## InTiSbO6 (P-31c), 121Sb Mössbauer spectrum
DFT (r2SCAN) results
isomer shift (IS) at the Sb site relative to InSb: 8.24 mm/s
Sb quadrupole coupling constant: -1.52 mm/s
main component V_zz of the EFG tensor at Sb: 3.48 ×10²¹ V/m²
(V_xx − V_yy)/V_zz at the Sb site: 0.00

## barium strontium tungsten oxide BaSr₂WO₆ (P2₁/c)
r2SCAN with spin–orbit coupling results
valence-band spin splitting Δ_v: 0.00 meV
valence-band spin-splitting coefficient α: 0.00 eV Å
conduction-electron spin splitting: 0.00 meV
CB spin-splitting coefficient α: 0.00 eV Å

## titanium tin antimonide Ti₄SnSb₂ (I4̄2d)
DFT (r2SCAN) results
volume per atom: 19.7 Å^3/atom

## As2 Mn3 Ni3 P1 (P6̄2m)
DFT (r2SCAN) results
remark: metallic, and in good metals electrons carry most of the heat
Pugh's ratio B/G: 2.00
longitudinal elastic wave velocity (v_l): 5.25 km/s
v_t: 2.87 km/s
average sound speed v_avg: 3.21 km/s
Debye temperature: 405 K
glass limit of κ_lat: 1.1 W/(m·K)

## yttrium silver fluoride YAgF₄ (Cmmm)
DFT (r2SCAN) results
effective mass of holes in the c direction: 2.9 m₀
m_h* along a: 8.5 m₀

## Nb-Rh-Ir compound Nb₂RhIr₃ (Cmmm)
DFT (r2SCAN) results
Nb 4d orbital occupancy per atom: 4.1
DOS-weighted average of E − E_F over occupied Nb 4d states: -3.58 eV
Rh 4d orbital occupancy per atom: 8.2
DOS-weighted average of E − E_F over occupied Rh 4d states: -3.47 eV
Ir 5d orbital occupancy per atom: 7.9
DOS-weighted average of E − E_F over occupied Ir 5d states: -3.61 eV

## lithium silver zirconium selenide LiAgZrSe₃ (P2₁/m)
DFT (r2SCAN) results
nearest-neighbour Ag–Se distance: 2.54 Å
nearest-neighbour Zr–Se distance: 2.64 Å
nearest-neighbour Li–Se distance: 2.71 Å

## sodium palladium gallium oxide NaPdGaO₄ (Imma)
r2SCAN shifted to the HSE06 gap results
refractive index in the long-wavelength limit: 2.24
optical permittivity ε_opt: 5.03
refractive index n (λ = 589 nm): 2.37
long-wavelength Δn: 0.273
optical birefringence at 589 nm: 0.328
constringence: 13

## Sc-Ru-Cu-In compound ScRuCuIn (Pmmm)
DFT (r2SCAN) results
nearest-neighbour Cu–In distance: 2.71 Å
nearest-neighbour Sc–Ru distance: 2.71 Å

## scandium palladium carbide Sc₃PdC (Imma)
DFT (r2SCAN) results
ρ_calc: 4.78 g/cc

## thallium lanthanum cerium sulfide Tl₃La₂CeS₆ (C2/m)
r2SCAN+rVV10 results
ΔH_f: -1.72 eV atom⁻¹

## V-Cr-Ni compound VCr₂Ni₉ (P4/mmm)
DFT (r2SCAN) results
Re(ε) at 633 nm: -5.8
imaginary dielectric function ε_2(633 nm): 40

## scandium zirconium antimonide Sc₃ZrSb₂ (P4̄m2)
DFT (r2SCAN) results
volume per atom: 23.3 Å^3/atom

## barium platinum germanide BaPtGe₂ (Cmcm)
DFT (r2SCAN) results
plasma frequency: 3.87 eV
root-mean-square Fermi velocity: 6.31 ×10⁵ m/s
electrical resistivity times electron MFP: 21.8 ×10⁻¹⁶ Ω m²
smallest intraband plasma frequency: 2.29 eV
highest plasma frequency ω_p in any direction: 4.46 eV
product of resistivity and electron mean free path along the most favourable axis: 16.9 ×10⁻¹⁶ Ω m²

## Mn-Pt-Al compound Mn₂PtAl (I4̄m2)
r2SCAN with spin–orbit coupling results
MCA constant: 2.95 MJ/m³
magnetic anisotropy energy (MAE): 0.53 meV per magnetic atom

## SrIrPt (Imma)
DFT (r2SCAN) results
interband ε_2 at 3 eV: 9.7
interband ε_2 at 5 eV: 6.0